cubic AgNi5Te8 (No. 216) | r2SCAN | interband contribution to ε2 at 3 eV 7.7 | interband contribution to ε2 at 5 eV 6.6
tetragonal TiPt7Si2 (No. 139) | r2SCAN | interband contribution to ε2 at 0.5 eV 24 | interband contribution to ε2 at 0.75 eV 29 | interband contribution to ε2 at 1 eV 28 | interband contribution to ε2 at 1.25 eV 27 | interband contribution to ε2 at 1.5 eV 35 | interband contribution to ε2 at 2 eV 36
orthorhombic V6Si5 (No. 72) | r2SCAN | interband contribution to ε2 at 0.5 eV 62 | interband contribution to ε2 at 0.75 eV 45 | interband contribution to ε2 at 1 eV 38 | interband contribution to ε2 at 1.25 eV 30 | interband contribution to ε2 at 1.5 eV 25 | interband contribution to ε2 at 2 eV 21
tetragonal Y2PtSi2 (No. 127) | r2SCAN | interband contribution to ε2 at 3 eV 19 | interband contribution to ε2 at 5 eV 10
Pt6In5B2 (P-62m) | r2SCAN | interband contribution to ε2 at 3 eV 15 | interband contribution to ε2 at 5 eV 8.4
orthorhombic Ca2Al3Ge (No. 25) | r2SCAN | interband contribution to ε2 at 0.5 eV 11 | interband contribution to ε2 at 0.75 eV 11 | interband contribution to ε2 at 1 eV 11 | interband contribution to ε2 at 1.25 eV 6.3 | interband contribution to ε2 at 1.5 eV 7.4 | interband contribution to ε2 at 2 eV 22
tetragonal Zr5Zn4Al (No. 123) | r2SCAN | interband contribution to ε2 at 0.5 eV 49 | interband contribution to ε2 at 0.75 eV 31 | interband contribution to ε2 at 1 eV 28 | interband contribution to ε2 at 1.25 eV 27 | interband contribution to ε2 at 1.5 eV 28 | interband contribution to ε2 at 2 eV 26
orthorhombic Zr2RhIrGe2 (No. 26) | r2SCAN | interband contribution to ε2 at 3 eV 16 | interband contribution to ε2 at 5 eV 11
rhombohedral ordered Hf0.25Zr0.75Sb (No. 146) | r2SCAN | interband contribution to ε2 at 0.5 eV 22 | interband contribution to ε2 at 0.75 eV 15 | interband contribution to ε2 at 1 eV 17 | interband contribution to ε2 at 1.25 eV 19 | interband contribution to ε2 at 1.5 eV 19 | interband contribution to ε2 at 2 eV 17
tetragonal Y2Ni3ZnGa4 (No. 115) | r2SCAN | interband contribution to ε2 at 3 eV 9.9 | interband contribution to ε2 at 5 eV 7.9
monoclinic Sr3Cu2In4 (No. 12) | r2SCAN | interband contribution to ε2 at 0.5 eV 45 | interband contribution to ε2 at 0.75 eV 25 | interband contribution to ε2 at 1 eV 21 | interband contribution to ε2 at 1.25 eV 29 | interband contribution to ε2 at 1.5 eV 36 | interband contribution to ε2 at 2 eV 15
orthorhombic Au6ZnIn (No. 69) | r2SCAN | interband contribution to ε2 at 0.5 eV 74 | interband contribution to ε2 at 0.75 eV 41 | interband contribution to ε2 at 1 eV 21 | interband contribution to ε2 at 1.25 eV 13 | interband contribution to ε2 at 1.5 eV 8.7 | interband contribution to ε2 at 2 eV 6.3
orthorhombic SrSn (No. 63) | r2SCAN | interband contribution to ε2 at 0.5 eV 6.5 | interband contribution to ε2 at 0.75 eV 7.5 | interband contribution to ε2 at 1 eV 5.1 | interband contribution to ε2 at 1.25 eV 3.4 | interband contribution to ε2 at 1.5 eV 5.9 | interband contribution to ε2 at 2 eV 18
trigonal BaPdPt2Si2 (No. 164) | r2SCAN | interband contribution to ε2 at 3 eV 8.6 | interband contribution to ε2 at 5 eV 6.4
hexagonal Cu6GaSn (No. 187) | r2SCAN | interband contribution to ε2 at 0.5 eV 81 | interband contribution to ε2 at 0.75 eV 22 | interband contribution to ε2 at 1 eV 8.9 | interband contribution to ε2 at 1.25 eV 5.2 | interband contribution to ε2 at 1.5 eV 3.8 | interband contribution to ε2 at 2 eV 6.2
Ca2Pt5Au5 (Pmmm) | r2SCAN | interband contribution to ε2 at 3 eV 11 | interband contribution to ε2 at 5 eV 5.0
tetragonal HfPd7Ga2 (No. 139) | r2SCAN | interband contribution to ε2 at 3 eV 14 | interband contribution to ε2 at 5 eV 7.5
orthorhombic WRhIr2 (No. 40) | r2SCAN | interband contribution to ε2 at 3 eV 39 | interband contribution to ε2 at 5 eV 12
monoclinic ordered Hf0.5Zr2.5N2 (No. 12) | r2SCAN | interband contribution to ε2 at 3 eV 11 | interband contribution to ε2 at 5 eV 5.6
AuTe2F (Cm) | r2SCAN+rVV10 | interband contribution to ε2 at 3 eV 7.5 | interband contribution to ε2 at 5 eV 9.0
hexagonal SrAg2 (No. 191) | r2SCAN | interband contribution to ε2 at 3 eV 5.0 | interband contribution to ε2 at 5 eV 3.5
tetragonal Pd14ZnBi (No. 123) | r2SCAN | interband contribution to ε2 at 0.5 eV 117 | interband contribution to ε2 at 0.75 eV 73 | interband contribution to ε2 at 1 eV 52 | interband contribution to ε2 at 1.25 eV 37 | interband contribution to ε2 at 1.5 eV 29 | interband contribution to ε2 at 2 eV 18
tetragonal Ca2Sb (No. 129) | r2SCAN+rVV10 | interband contribution to ε2 at 3 eV 14 | interband contribution to ε2 at 5 eV 5.3
monoclinic CuNi3Se8 (No. 12) | r2SCAN | interband contribution to ε2 at 3 eV 9.1 | interband contribution to ε2 at 5 eV 3.7